According to SevenNet-0 (machine-learned potential), Cd1 Ni4 O8 Zn1 (#216) (remark: doubtful: the cell and its end members may not have kept one structure) has an alloy formation enthalpy from the Fd-3m parent compounds ZnNi2O4 and CdNi2O4 of 9.302 meV/atom.